At the r²SCAN+rVV10 level, Hf15.3Zr11.7La8.5Mg4.8O35.8N23.9 glass (remark: a learned potential made the glass) shows a density of 7.084 g/cm³, a Young's modulus of 123 GPa, a mean coordination of the cations of 5.71, a mean bond length of 2.215 Å and a formation energy of -2.78 eV/atom.